First-principles data

Al2O3 (Pnma); GGA-PBEsol; calculated band-gap energy 3.36 eV; vs observed: Al2O3 (phase not stated): band gap = 8.8 eV (approximate)